Simulation summary

| Formula | Space group | Case | Method | Remark | Result |
|---|---|---|---|---|---|
| Mo2N6TaW3 | P3m1, #156 | - | SevenNet-0 (machine-learned potential) | - | E_f -0.29 eV/atom |
| UTi2O6 | C2/m | (010) surface, 7.5 Å film | DFT-PBEsol | doubtful | computed electronic band gap 0.00 eV |
| AuBi4Pd | P21/c, #14 | (001)-oriented surface, slab thickness = 10.2 Å | vdW-DF2 | - | work function 4.30 eV |
| ZrPtPd2 | P4/mmm | Ti substituting for Zr, 1 in 8 | r2SCAN+SOC | doubtful: the average over energy may be far from the value at the Fermi level itself, and can even change the other way | electronic density of states near the Fermi level (within about 0.4 eV) 0.454 states/eV per atom |
| ordered Y3Sc0.5Al0.5N4 | R-3m, #166 | neutral N interstitial, 48-atom host supercell | DFT-PBEsol | - | computed gap between the highest occupied and lowest unoccupied levels 0.000 eV |
| ordered In0.5Ga2.5AlNP3 | Cm, #8 | - | PET-OMAD-S (machine-learned potential) | - | E_f -0.27 eV/atom |
| F6SrTe | C2/m, #12 | - | TASK | doubtful | orientationally averaged effective hole mass (harmonic average) 1.373 mₑ |
| BaCu4P2 | P2/m | - | WC | - | electronic density of states near the Fermi level (within about 0.4 eV) 0.349 states/eV per atom |
| Ta2WMo | P4/mmm | (110) surface, 9.1 Å film | BEEF-vdW | - | work function 4.89 eV |
| Ga4S7Sn | Pc, #7 | P incorporated on the S sublattice (site 4 of 7), 1 in every 14 substituted | LAK | doubtful: it includes the strain energy of another functional's geometry | substitutional energy 2.34 eV |
| Ag2CaF8Ge | Cmmm, #65 | (010)-oriented surface, slab thickness = 11.4 Å | PBEsol+D3 | doubtful: it includes the strain energy of another functional's geometry | E_surf 0.19 J/m² |
| As4CdIn2Si | I-42m, #121 | neutral As monovacancy, relative to the pure elements, supercell of 32 atoms | r2SCAN+SOC | doubtful: it includes the strain energy of another functional's geometry | formation energy E_f 2.89 eV |
| S2Sb6Se4Te3 | P-1, #2 | - | PET-OMat-S+D3(BJ) (machine-learned potential) | doubtful: it relaxed to a cell whose proportions differ from the given one's by over 8% | incompressibility 35 GPa |
| ScPS4 | P-1 | - | HISS | - | electron effective mass 0.98 mₑ |
| FLiSrTe | P4/nmm, #129 | - | DFT (r2SCAN) | - | computed electronic band gap 3.11 eV |
| Al2I6Sn | R3, #146 | - | rev-vdW-DF2 | - | E_f -0.85 eV/atom |